Simulation summary

We ran r2SCAN on Na2Sr3Pt (space group Cmmm) and found that its ΔEf is -0.36 eV per atom.

We ran r2SCAN on antiperovskite Ca3GeN and found that its ΔEf is -0.87 eV per atom.

When CaMg14FeO16 (space group Pmmm) is calculated with r2SCAN+U, the ΔEf is -2.92 eV per atom.

When Mg2CdZn2Se5 (space group Imm2) is calculated with r2SCAN+rVV10, the ΔEf is -1.04 eV per atom.

We ran HSE06 on Cu2HgGeTe3S (space group Cm) and found that its ΔEf is -0.26 eV per atom.

When Y3InN2 (space group P63/mmc) is calculated with r2SCAN, the ΔEf is -1.47 eV per atom.

When MgZnSnO4 (space group P4122) is calculated with r2SCAN, the ΔEf is -2.14 eV per atom.

We ran r2SCAN on D022 NbGa3 and found that its ΔEf is -0.35 eV per atom.

When β-Ag3VO4 is calculated with r2SCAN, the ΔEf is -1.23 eV per atom.

We ran r2SCAN+rVV10 on ordered Mg0.2Hg0.4Cd0.4Te (space group R3m) and found that its ΔEf is -0.47 eV per atom.

When ScZr2Sb (space group Cmcm) is calculated with r2SCAN, the ΔEf is -0.63 eV per atom.

We ran r2SCAN on Tl2Ti4O9 (space group C2/m) and found that its ΔEf is -2.83 eV per atom.